crystal  space group  method  bulk modulus [GPa]
tetragonal Co2ZrSi2 (cobalt zirconium silicide)  I4/mmm  DFT (r2SCAN)  200
CdPo  F-43m  DFT-LDA  41